First-principles data

Task: estimate the r2SCAN+rVV10 result for the reaction Hf* + SiBr4(g) → [1 Si in Hf's place]* + HfBr4(g) at a top Hf atom (originally bonded to 6 O) on bare monoclinic HfO2(-111) (1.31 nm² cell) (remark: not checked against measurements).
Answer: energy of reaction for the conversion 0.97 eV

Task: estimate the HSE06 hybrid DFT result for near-interfacial oxygen vacancy in the Al2O3/Si(001) system (in amorphous Al2O3, 4.3 Å from interface 1 (Al2O3 on the top Si(001) surface), site bonded to 3 Al) (remark: one site in one model; this method missed its lab check).
Answer: a_iso (27Al, atom with the most spin, q = +1) 647.7 MHz

Q: What does HSE06 on r2SCAN geometries (VASP) give for the C-on-Ge substitutional defect at the (0001)-plane I3 (T2) SF in germanium (P63/mmc, No. 194) (0 charge state, referenced to the corresponding site in the bulk) (remark: not checked against measurements)?
A: The relative energy of the site with local hexagonal stacking at a distance of 1.2 Å from the middle of the fault is 0.004 eV, the site energy at 2.1 Å from the fault center (cubic stacking) is -0.033 eV and the site energy at 4.5 Å from the fault center (cubic stacking) is -0.036 eV.

Q: What does r2SCAN+rVV10 give for one triplet O2 molecule in Si32P4O74 supercell representing PSG with Si/P = 8 (passing through a ring of 9 Si, 1 P and 10 O at one cell's bottleneck, centered 2.06 Å from the nearest atom of the glass before gas insertion, closest approach O to O 2.51 Å) (remark: the glass is a bond-switching model; the search can miss sites where the gas takes an electron or reacts)?
A: The jump distance is 6.9 Å, the net displacement of the most displaced host atom in the barrier-crossing event is 0.2 Å, the ΔE‡ for that one hop from the shallower to the deeper site (coarser settings) is 0.66 eV and the single-hop migration barrier from the deeper site (coarser settings) is 0.83 eV.

Task: estimate the r2SCAN meta-GGA result for a substitutional gadolinium atom in silicon-I (net charge +1, off-centre Gd in the optimised geometry).
Answer: minimum principal value of the onsite force-constant tensor Φii of the gadolinium atom 4.2 eV/Å², Gd self-force constant in the principal direction of intermediate stiffness 7.6 eV/Å² and on-site spring constant k_max of gadolinium in the direction of greatest stiffness 14.5 eV/Å²

Q: What does B2GP-PLYP-D3(BJ)//ωB97X-D3(BJ) give for dissociative ionization of gas-phase SnF2Cl2 by electron impact to give SnFCl2⁺ + F + 2e⁻ (remark: not checked against measurements)?
A: The thermodynamic energy threshold E_thr at 0 K is 13.60 eV.

Q: What does unimolecular rate theory on CCSD(T)//PBE0-D3(BJ) give for gaseous SiClI3 (10 Pa in 100 Pa of N2) (remark: the same calculation in ωB97M-V missed its lab check on main-group rates)?
A: The log10 of the upper-bound overall first-order rate of one-step unimolecular decomposition in s⁻¹ at 100 °C is -22.5, the log10 of the upper-bound overall first-order rate of one-step unimolecular decomposition in s⁻¹ at 200 °C is -14.8, the log10 of the upper-bound overall first-order rate of one-step unimolecular decomposition in s⁻¹ at 300 °C is -9.9, the log10 of the upper-bound overall first-order rate of one-step unimolecular decomposition in s⁻¹ at 400 °C is -6.5 and the temperature at which the maximum estimate of the total one-step unimolecular dissociation rate reaches 0.01 s⁻¹ is 620 °C.

Q: What does r2SCAN meta-GGA give for an added oxygen atom in amorphous Ta50C25N25 (single supercell, highest TS on the easiest percolation path, d(Ta) = 2.04, 2.08, 2.09 Å, w/o ZPE) (remark: not checked against measurements; for H in metallic glasses such barriers are mostly above the measured ones; a learned potential made the glass)?
A: The permeability activation energy EΦ per atom referenced to ³O2(g) is -1.53 eV and the diffusion energy barrier is 2.36 eV.

Task: estimate the r2SCAN with spin–orbit coupling result for Ba3Pb5 (Cmcm) (r2SCAN structure, axes b < a < c).
Answer: ⟨vF⟩ 2.73 ×10⁵ m/s

Task: estimate the ωB97M-V//ωB97X-D3(BJ) result for IrCl(NH2)⁺ → IrCl⁺ + NH2 (gas phase) (remark: not checked against measurements).
Answer: reaction energy for dissociation at 0 K 3.58 eV

Q: What does scalar-relativistic LDA give for a two-atom system of uncharged Cd and In in free space (zero of energy at infinitely separated atoms, lowest electronic state obtained) (remark: not checked against measurements)?
A: The interatomic potential at 0.35 Å is 8926.8 eV, the interatomic potential at 0.4 Å is 6166.3 eV, the interatomic potential at 0.45 Å is 4462.8 eV, the interatomic potential at 0.5 Å is 3326.2 eV, the interatomic potential at 0.6 Å is 1892.4 eV and the interatomic potential at 0.7 Å is 1085.7 eV.

Task: estimate the HSE06//r2SCAN+rVV10 result for the (101) surface of anatase TiO2, initially clean, following adsorption of 0.9 HCl nm⁻² (1.16 nm² surface cell).
Answer: change in vacuum level on surface modification, aligned to the potential in the slab interior 0.31 eV

Q: What does r2SCAN+rVV10 give for the reaction Ta(NtBu)(NMe2)3 → Ta(NMe2)3* + NtBu* (Ta(NtBu)(NMe2)3 = (tert-butylimido)tris(dimethylamido)tantalum) on bare W(110) (1.13 nm² cell) (remark: crowded by its periodic images)?
A: The net Bader charge of the reacting Ta atom at the TS is 1.60 e and the net Bader charge of the reacting N atom at the TS is -1.30 e.

Task: estimate the TASK on r2SCAN+rVV10 geometries result for 2H-MoSe2 (P63/mmc) with Cl on 2.08% of the Se sites (6.7×10²⁰ cm⁻³) (bulk layered crystal, periodic array of neutral dopants, at the undoped r2SCAN+rVV10 lattice, no spin-orbit coupling) (remark: not checked against measurements; its carriers are neither clearly free nor bound; the conduction band edge is ill-defined).
Answer: E(lowest split CBM level, doped) − E_CBM(undoped) -0.136 eV, spectral weight (split conduction band edge, lowest level) 25 %, change in energy on doping of the second-lowest level arising from the conduction band edge splitting -0.014 eV and spectral weight of the second-lowest CBM-derived level 71 %

Q: What does r2SCAN+rVV10 give for NH2 on the bare InP(110) surface (molecular adsorption, coverage 0.68 nm⁻²)?
A: The d_min(N_ads-P_surf) is 1.73 Å and the largest Δd(N-H) on adsorption is -0.013 Å.

Task: estimate the r2SCAN meta-GGA result for the Σ77 (645)[11-2] symmetric tilt grain boundary in CsCl-type NiAl (remark: a lower structure may exist).
Answer: closest Al-Al approach 2.69 Å, smallest distance between an aluminum atom and any nickel atom 2.27 Å and closest Ni-Ni approach 2.34 Å

Task: estimate the HSE06 (partly with r2SCAN force constants) + T-matrix and Boltzmann transport result for an iron-on-aluminum substitution in wurtzite aluminum nitride (P63mc, No. 186) (defect density 1e20 cm-3, -1 charge state, 4 unpaired spins, 300 K, BTE-RTA, electron-phonon scattering not included) (remark: the same calculation in r2SCAN missed its lab check on dopants that give free carriers; the defect's scattering is probably a little low; leaves out scattering by the defect's spin or reorientation).
Answer: ν at 50% cumulative κL 4.3 THz and phonon mean-free-path threshold below which 50% of heat conduction occurs 110 nm

Task: estimate the scalar-relativistic r2SCAN result for an isolated pair of neutral Br and Os atoms (lowest electronic state found, positive if the Os end is positive).
Answer: μ at 1.4 Å separation -0.38 D, μ at 1.5 Å separation 0.29 D, μ at 1.6 Å separation 0.35 D, μ at 1.8 Å separation 0.54 D, μ at 2 Å separation 0.95 D and μ at 2.2 Å separation 1.57 D

Task: estimate the optB88-vdW//r2SCAN+rVV10 result for the reaction Hf(NO3)4 → HfN4O12* (scission of its N-O bond) on clean Mo(110) (1.12 nm² supercell) (remark: not checked against measurements; other bonds change too).
Answer: reaction energy from the separated reactants to the adsorbed products -9.90 eV

Task: estimate the ωB97X-D3(BJ) result for gaseous LaF⁺ (doublet, cation of: lanthanum monofluoride).
Answer: zero-point vibrational energy 0.037 eV and harmonic vibrational frequency 600 cm-1

Q: What does PBEsol on rescaled r2SCAN geometries give for a freestanding 4.98-nm-thick (111)-oriented thin film of silver (Fm-3m, No. 225) (21 ML thick) (remark: this method missed its lab check on elements' work functions)?
A: The Φ is 4.65 eV.

Q: What does r2SCAN+rVV10 on rev-vdW-DF2 geometries give for an ordered monolayer of the phosphonic acid C2H7O3P (R-PO(OH)2 → RPO3H* + ½ H2, R = ethyl) on bare Co(0001) (4.76 molecules per nm², 1 per cell) (remark: this kind of calculation missed its lab check; such changes were mostly too negative)?
A: The work-function modification Δϕ due to the coating is -1.72 eV.

Task: estimate the r2SCAN-D4//ωB97X-D3(BJ) result for the gas-phase dissociation Ir(allyl)(CO)2 → Ir(allyl)(CO) + CO (remark: not checked against measurements).
Answer: bond dissociation energy (BDE) at 0 K 2.79 eV

Q: What does harmonic transition-state theory on RPBE//rev-vdW-DF2 give for the elementary step hfac* + H2O2* → H(hfac)* + OOH* over Rh(111) (Hhfac: hexafluoroacetylacetone (enol), hfac: hexafluoroacetylacetonate) (remark: a lower minimum lies just before the saddle)?
A: The log10 of the forward rate coefficient in s⁻¹ per surface site at 200 °C, for unit coverages of the reactants is 8.0, the log10 of the forward rate coefficient in s⁻¹ per surface site at 300 °C, for unit coverages of the reactants is 8.6 and the log10 of the forward rate coefficient in s⁻¹ per surface site at 400 °C, for unit coverages of the reactants is 9.0.

Q: What does r2SCAN+rVV10 give for a neutral Al atom on Ga's site in c(4×4)α reconstruction of clean GaAs(001) (1.28 nm² surface cell)?
A: The avg. Al-host bond length (top atomic layer) is 2.42 Å, the avg. Al-host bond length (Al in atomic layer 3) is 2.48 Å, the mean length of the Al atom's bonds to the host (in the fifth atomic layer) is 2.45 Å, the mean length of the Al atom's bonds to the host (in the seventh atomic layer) is 2.45 Å and the mean length of the Al atom's bonds to the host (in the ninth atomic layer) is 2.45 Å.

Task: estimate the HSE06 (relaxed in HSE06) result for interstitial H in amorphous In-Zn oxide (In:Zn = 2:1) (168-atom sample no. 6, Fermi level at the conduction band minimum, against ½H2) (remark: a learned potential made the glass; not checked against measurements).
Answer: formation energy E^f[X^q] of the lowest-energy site, q = +1 -1.23 eV and lowest formation energy over sites at charge -1, considering only hydride configurations at -1 1.13 eV

Task: estimate the PW6B95-D3(BJ)//ωB97X-D3(BJ) result for an intermediate in the gas-phase ligand metathesis MoO2Cl2 + BH3 → MoH(O)2Cl + BH2Cl (singlet, with both the reactant and the product bonds) (remark: not checked against measurements).
Answer: enthalpy minus the summed enthalpies of the isolated reactants, all at 298 K -50.5 kJ mol⁻¹

Task: estimate the HSE06-D3(BJ)//r2SCAN+rVV10 result for bis(ethylcyclopentadienyl)ruthenium adsorbed on a full inhibitor layer of ethanol (bound by EtOH + OH* → C2H5O* + H2O; 5.4 per nm²), less one molecule per cell, on amorphous Al2O3 with 7.2 OH/nm² (1.11 nm² supercell) (remark: not checked against measurements; one patch of a glass that a learned potential made; the slab has a lower form).
Answer: energy change on adsorption of the intact molecule (negative if bound) -0.90 eV

Task: estimate the HSE06 hybrid DFT result for W on Hf's site next to interstitial O in HfZrO4 (Pc) (an ordered alloy, in its lowest form at each charge) (remark: not checked against measurements).
Answer: ε(+2/0) − E_VBM at ΔV/V = -1.5% (hydrostatic) 1.915 eV, ε(+2/0) − E_VBM at ΔV/V = +1.5% (hydrostatic) 1.869 eV, (+2/0) charge transition level above the VBM at -2% biaxial strain in the (001) plane 1.982 eV, (+2/0) charge transition level above the VBM at +2% biaxial strain in the (001) plane 1.789 eV, thermodynamic transition level ε(+2/0) relative to the valence band maximum, uniaxial stress along [100] giving -1% strain 1.888 eV and thermodynamic transition level ε(+2/0) relative to the valence band maximum, uniaxial stress along [100] giving +1% strain 1.880 eV

Q: What does ωB97M-V/C-PCM//B3LYP-D4 give for the breaking of the silicon-silicon bond in Si(SiH3)(OH)F-SiH3 (a molecular model of silicon) by the HF2⁻ ion in water (with 3 extra explicit water molecules and 1 M etchant, via an associative route) (remark: this method missed its lab check; the change with temperature is unreliable)?
A: The decadic logarithm of the Eyring–Polanyi rate per bond in s⁻¹ at 80 °C with etchant at 1 mol dm⁻³ is 3.8.

Task: estimate the DD-RSH-CAM result for interstitial Cu in cubic Y2O3 (Ia-3) (remark: this charge state isn't settled).
Answer: closest copper–oxygen distance, charge state -3 2.06 Å

Q: What does ωB97M-V//ωB97X-D3(BJ) give for gaseous SeBr2 (name: selenium dibromide)?
A: The E(cation, optimized) − E(cation, neutral geometry) is -0.09 eV and the anion relaxation energy (E_relaxed − E_neutral geometry) is -1.33 eV.